Calculated properties

r2SCAN predicts that ZrTiGe [I4/mmm] has a crystallographic density D_x of 6.41 g/cm^3, a cohesive energy per atom of 5.57 eV per atom and a D(E_F) of 0.45 per eV per atom. r2SCAN predicts that Cu2ZnSiTe2S2 [Fmm2] has a crystallographic density D_x of 5.09 g/cm^3 and a cohesive energy per atom of 3.43 eV per atom. r2SCAN gives Pd8B [Fm-3m] (spin polarisation off) a crystallographic density D_x of 11.15 g/cm^3, a cohesive energy per atom of 4.46 eV per atom and a D(E_F) of 0.846 per eV per atom. r2SCAN gives Ti9SnO20 [C2/m] a crystallographic density D_x of 4.54 g/cm^3, a formation energy with respect to competing phases of 23 meV atom⁻¹ and a cohesive energy per atom of 6.57 eV per atom. r2SCAN+rVV10 gives LaEuMg4 [F-43m] a crystallographic density D_x of 3.78 g/cm^3, a formation energy with respect to competing phases of 4 meV atom⁻¹, a cohesive energy per atom of 2.45 eV per atom and a D(E_F) of 0.80 per eV per atom. r2SCAN+rVV10 gives Sc9As5O5 [P4/n] a crystallographic density D_x of 4.52 g/cm^3, a formation energy with respect to competing phases of 46 meV atom⁻¹, a cohesive energy per atom of 6.08 eV per atom and a D(E_F) of 0.25 per eV per atom. r2SCAN predicts that bismuth selenite [P21/c] has a crystallographic density D_x of 6.07 g/cm^3, a formation energy with respect to competing phases of -50 meV atom⁻¹ and a cohesive energy per atom of 3.75 eV per atom. PBEsol gives stumpflite (PtSb) a crystallographic density D_x of 12.77 g/cm^3, a formation energy with respect to competing phases of -5 meV atom⁻¹ and a D(E_F) of 0.46 per eV per atom. r2SCAN gives SrRh4As2 [P42/mnm] a crystallographic density D_x of 9.19 g/cm^3, a formation energy with respect to competing phases of 18 meV atom⁻¹, a cohesive energy per atom of 4.84 eV per atom and a D(E_F) of 0.56 per eV per atom. r2SCAN predicts that Rb3NaPb4 [Cmcm] has a crystallographic density D_x of 5.49 g/cm^3, a formation energy with respect to competing phases of -12 meV atom⁻¹ and a cohesive energy per atom of 2.18 eV per atom. r2SCAN predicts that Pt3Au2 [R-3m] has a crystallographic density D_x of 20.20 g/cm^3, a formation energy with respect to competing phases of 34 meV atom⁻¹, a cohesive energy per atom of 4.74 eV per atom and a D(E_F) of 1.03 per eV per atom. r2SCANh predicts that CuHg2InSe4 [Cm] has a crystallographic density D_x of 6.94 g/cm^3 and a formation energy with respect to competing phases of 22 meV atom⁻¹. r2SCAN predicts that CuAu-type LiBi has a crystallographic density D_x of 7.50 g/cm^3, a formation energy with respect to competing phases of 17 meV atom⁻¹, a cohesive energy per atom of 2.33 eV per atom and a D(E_F) of 0.31 per eV per atom. As measured, it has a density of 7.43 g/cm³ (tetragonal, X-ray). r2SCAN+rVV10 predicts that Mg3CdSe4 [Pmn21] has a crystallographic density D_x of 3.91 g/cm^3, a formation energy with respect to competing phases of 15 meV atom⁻¹ and a cohesive energy per atom of 3.47 eV per atom. r2SCAN gives YFe4Al8 [I4/mmm] a crystallographic density D_x of 4.62 g/cm^3, a formation energy with respect to competing phases of -28 meV atom⁻¹, a cohesive energy per atom of 4.34 eV per atom and a D(E_F) of 0.48 per eV per atom. r2SCAN predicts that barium aluminate [Pnma] has a crystallographic density D_x of 5.03 g/cm^3, a formation energy with respect to competing phases of 318 meV atom⁻¹ and a cohesive energy per atom of 5.95 eV per atom. Experimentally, BaAl2O4 (P63) has a density of 3.99 g/cm³. r2SCAN gives Tc7Fe3 [P21] a crystallographic density D_x of 10.48 g/cm^3, a formation energy with respect to competing phases of 86 meV atom⁻¹, a cohesive energy per atom of 5.69 eV per atom and a D(E_F) of 0.91 per eV per atom. r2SCAN predicts that Cs2AgVS4 [Fddd] has a crystallographic density D_x of 3.63 g/cm^3, a formation energy with respect to competing phases of -45 meV atom⁻¹ and a cohesive energy per atom of 3.76 eV per atom. r2SCAN gives ZnAlAsSe [R3m] a crystallographic density D_x of 4.49 g/cm^3, a formation energy with respect to competing phases of 0 meV atom⁻¹ and a cohesive energy per atom of 3.35 eV per atom. r2SCAN+rVV10 predicts that NaMo3Te3 [P63/m] has a crystallographic density D_x of 6.76 g/cm^3, a formation energy with respect to competing phases of -62 meV atom⁻¹ and a cohesive energy per atom of 4.29 eV per atom. r2SCAN predicts that B2 nickel monoaluminide has a crystallographic density D_x of 6.08 g/cm^3, a formation energy with respect to competing phases of -56 meV atom⁻¹, a cohesive energy per atom of 4.79 eV per atom and a D(E_F) of 0.40 per eV per atom. Measurements on it find a density of 5.9 g/cm³ (298 K). r2SCAN gives rhodium(III) oxide(II) a crystallographic density D_x of 8.31 g/cm^3, a formation energy with respect to competing phases of -33 meV atom⁻¹ and a cohesive energy per atom of 4.77 eV per atom. Measurements on Rh2O3 (Pbcn) find a density of 8.28 g/cm³ (high-pressure orthorhombic, directly measured density). r2SCAN gives Sc2Co2Al [Immm] a crystallographic density D_x of 4.91 g/cm^3, a formation energy with respect to competing phases of 37 meV atom⁻¹, a cohesive energy per atom of 4.59 eV per atom and a D(E_F) of 0.57 per eV per atom. r2SCAN gives PtGeSb [P2/m] a crystallographic density D_x of 10.14 g/cm^3, a formation energy with respect to competing phases of 96 meV atom⁻¹, a cohesive energy per atom of 4.41 eV per atom and a D(E_F) of 0.38 per eV per atom. r2SCAN gives HfMn3 [P3m1] (spin polarisation off) a crystallographic density D_x of 10.98 g/cm^3, a cohesive energy per atom of 3.78 eV per atom and a D(E_F) of 1.622 per eV per atom. r2SCAN gives Sc2TiO5 [Cmc21] a crystallographic density D_x of 3.63 g/cm^3, a formation energy with respect to competing phases of -6 meV atom⁻¹ and a cohesive energy per atom of 7.02 eV per atom. r2SCAN predicts that pyrochlore lead pyrotantalate has a crystallographic density D_x of 9.58 g/cm^3, a formation energy with respect to competing phases of 71 meV atom⁻¹ and a cohesive energy per atom of 6.22 eV per atom. r2SCAN+D4 gives Ag2PtF6 [R-3] a crystallographic density D_x of 6.99 g/cm^3 and a formation energy with respect to competing phases of -54 meV atom⁻¹. r2SCAN+rVV10 predicts that CdAl4Sb4S [R3m] has a crystallographic density D_x of 4.33 g/cm^3, a formation energy with respect to competing phases of 16 meV atom⁻¹ and a cohesive energy per atom of 3.42 eV per atom. r2SCAN+rVV10 predicts that Ba3In2P4 [C2/c] has a crystallographic density D_x of 4.72 g/cm^3, a formation energy with respect to competing phases of -24 meV atom⁻¹ and a cohesive energy per atom of 3.93 eV per atom. r2SCAN+rVV10 gives TlAgSe [Pnma] a crystallographic density D_x of 8.96 g/cm^3, a formation energy with respect to competing phases of -16 meV atom⁻¹ and a cohesive energy per atom of 3.03 eV per atom. Measurements on it find a density of 8.93 g/cm³ (TiNiSi type, X-ray diffraction). r2SCAN+U predicts that UTa2O7 [Imma] has a crystallographic density D_x of 8.28 g/cm^3 and a formation energy with respect to competing phases of 36 meV atom⁻¹.